Calculated properties

With HSE06 ΔSCF on r2SCAN+rVV10 geometries, we obtain for a Zn atom (in C2H5Zn; bonded to C, and to O of the surface) of the adsorbed product of the step O-H* + ZnEt2 → O-ZnEt* + C2H6 on β-Si₃N₄(0001) (6.0 OH/nm², 6.0 NH/nm²) (0.67 nm⁻² coverage) (remark: not checked against measurements; the surface is metastable, as it has a lower form; the product may have lower forms) a Zn 2p3/2 binding-energy shift from the gas-phase ZnEt2 reference (Zn bonded to 2 C) of 0.18 eV.